## pristine (111) facet of Pt, ordered monolayer of the alkyne C12H5F17 (R-C≡CH → RCC* + ½ H2, R = 1H,1H,2H,2H-perfluorodecyl), 2.5 molecules per square nanometre, with 1 in the computational cell
rev-vdW-DF2 results
remark: this kind of calculation missed its lab check
film thickness from the topmost atom of the uncoated substrate to the topmost atom of the monolayer, ignoring hydrogen: 10.8 Å